First-principles data

We ran ωB97X-D3(BJ) on the gas-phase oxidative addition Pt(acac)2 + SiH4 → PtH(SiH3)(acac)2 (acac: acetylacetonate) and found that its Pt Hirshfeld charge (product) is 0.47 e.
We ran ωB97X-D3(BJ) on the gas-phase oxidative addition PtCl2(CO)2 + SiH2Cl2 → PtH(SiHCl2)Cl2(CO)2 and found that its Pt Hirshfeld charge (product) is 0.34 e.
We ran ωB97X-D3(BJ) on the gas-phase oxidative addition Pt(acac)2 + NH3 → PtH(acac)2(NH2) (acac: acetylacetonate) (remark: a species has a lower, rearranged form) and found that its Pt Hirshfeld charge (product) is 0.59 e.
When the gas-phase oxidative addition of HI to Pt(CH3)2 to form PtH(CH3)2I is calculated with ωB97X-D3(BJ), the Pt Hirshfeld charge (product) is 0.37 e.
We ran ωB97X-D3(BJ) on the gas-phase oxidative addition of SiH4 to Pt(CH3)2(CO) to form PtH(SiH3)(CH3)2(CO) (remark: the bond is only partly broken in the product) and found that its Pt Hirshfeld charge (product) is 0.29 e.
We ran ωB97X-D3(BJ) on the gas-phase oxidative addition Pt(CH3)2(cod) + CH4 → PtH(CH3)3(cod) (cod: 1,5-cyclooctadiene) (remark: the path may end in a higher isomer of the product) and found that its Pt Hirshfeld charge (product) is 0.48 e.